{"compound": "La2Zn7Ag", "space_group": "Amm2", "method": "r²SCAN", "density of states within about 0.4 eV of the Fermi level [states/eV per atom]": 0.604}
{"compound": "Mg6La2Si3", "space_group": "P31m", "system": "neutral silicon on the magnesium site (SiMg) (7-fold site), 66-site supercell", "method": "HSE", "density of states within about 0.4 eV of the Fermi level [states/eV per atom]": 0.190}
{"compound": "Sc2CS", "space_group": "R-3m", "method": "GGA-PBEsol", "density of states within about 0.4 eV of the Fermi level [states/eV per atom]": 0.102}
{"compound": "D0c Pt3Al", "method": "GGA-PBEsol", "density of states within about 0.4 eV of the Fermi level [states/eV per atom]": 0.518}
{"compound": "Ir7Zn", "space_group": "Fm-3m", "method": "r²SCAN+SOC", "remark": "doubtful", "density of states within about 0.4 eV of the Fermi level [states/eV per atom]": 0.803}
{"compound": "V3Cr4", "space_group": "R-3", "method": "r²SCAN+rVV10", "density of states within about 0.4 eV of the Fermi level [states/eV per atom]": 0.842}
{"compound": "BaPd2Al3", "space_group": "P6/mmm", "method": "HISS", "density of states within about 0.4 eV of the Fermi level [states/eV per atom]": 0.521}
{"compound": "LaV2Si2C", "space_group": "P4/mmm", "method": "HSE", "density of states within about 0.4 eV of the Fermi level [states/eV per atom]": 0.388}